Compound; Symmetry; Theory; Shear elastic modulus [GPa]; Elastic modulus (E) [GPa]
Cs2AgNbTe4; Fddd; r²SCAN+rVV10; 5; 14
RhAu₈; I4/mmm, tetragonal; r2SCAN; 18; 51